First-principles data

crystal	system	method	remark	ε∞,⊥	εzz^∞ (z ∥ c)
wurtzite-type AlN with magnesium substituted on 8.33% and titanium on 8.33% of the cation sites	(0001) film at -3% biaxial strain, one quasi-random Al40Mg4Ti4N48 cell	DFT-LDA	the same calculation in r2SCAN+rVV10 missed its lab check	4.87	5.28